Simulation summary

ordered MoS0.5Se1.5, two-dimensional crystal by DFT-PBE (remark: doubtful) → electron affinity 3.66 eV
GeSSe, sheet by DFT-PBEsol (remark: doubtful) → electron affinity 5.90 eV
Tl2Ga2SSe3, sheet by DFT-PBEsol (remark: doubtful) → electron affinity 5.21 eV
MoTe2, sheet by DFT-PBE → electron affinity 3.80 eV
AlGa2In3Se6, two-dimensional crystal by HSE06@PBE (remark: doubtful) → electron affinity 4.00 eV
InSe, two-dimensional crystal, in-plane εxx = εyy = +2% by PBEsol+D3(BJ) → electron affinity 4.44 eV
OS2Sb2, two-dimensional crystal, uniaxially strained in-plane by +4.8%, normal to a shortest lattice vector by LAK → electron affinity 3.12 eV
GaGeSbTe4, two-dimensional crystal, in-plane εxx = εyy = +3.6% by rSCAN (remark: doubtful) → electron affinity 5.22 eV
GaN, two-dimensional crystal by DFT (LDA) → electron affinity 3.14 eV
BiSbTe3, two-dimensional crystal, in-plane εxx = εyy = +1% by DFT-PBE → electron affinity 4.44 eV
S2Sn, two-dimensional crystal by DFT-r2SCAN → electron affinity 5.16 eV
ordered PbS0.5Se0.5, two-dimensional crystal by HSE06@PBE (remark: doubtful) → electron affinity 2.80 eV
HfS4Sn, two-dimensional crystal by DFT (LDA) → electron affinity 6.47 eV
BrCaH, two-dimensional crystal by r2SCAN+D3(BJ)-ATM+SOC → electron affinity 2.42 eV
H2ZnO2, sheet, +0.5% biaxial strain in its plane by DFT-PBE → electron affinity 1.56 eV
GeSe, two-dimensional crystal by DFT (LDA) → electron affinity 3.66 eV
ZrTiSnS6, sheet, on the lattice of ZrTiSnSe6 by r2SCAN+rVV10 → electron affinity 5.75 eV
ordered SiAs0.5P0.5, two-dimensional crystal, in-plane εxx = εyy = +4% by DFT-HSE06 (remark: doubtful) → electron affinity 3.94 eV
WMoSe4, sheet by HSE03 → electron affinity 3.76 eV
InTe, two-dimensional crystal, in the InSe lattice by HSE06@PBE → electron affinity 3.52 eV
Hf2S6Zr, two-dimensional crystal by WC → electron affinity 5.25 eV
GeS4Sb2, two-dimensional crystal by DFT (LDA) (remark: doubtful) → electron affinity 6.19 eV
HfZrSe3Te, sheet, +1% biaxial strain in its plane by DFT-r2SCAN → electron affinity 4.96 eV
AlSbTe3, two-dimensional crystal by DFT-PBEsol (remark: doubtful) → electron affinity 4.28 eV
BiS6Sb3, two-dimensional crystal by DFT (LDA) (remark: doubtful) → electron affinity 4.19 eV
SnGeSe4, sheet by HSE06@PBE → electron affinity 5.49 eV
GeTe, sheet by rSCAN → electron affinity 3.37 eV
AsSbSe2Te, two-dimensional crystal by DFT-r2SCAN (remark: doubtful) → electron affinity 4.78 eV
Bi2Se3, sheet by DFT (LDA) → electron affinity 5.27 eV
Br3Ti, two-dimensional crystal, uniaxial strain of +1.5% parallel to the shortest primitive vector, no Poisson relaxation by DFT-r2SCAN → electron affinity 5.11 eV
AsP, two-dimensional crystal, in-plane εxx = εyy = +0.75% by rSCAN → electron affinity 3.95 eV
TiSn2S6, sheet by DFT-PBEsol → electron affinity 5.83 eV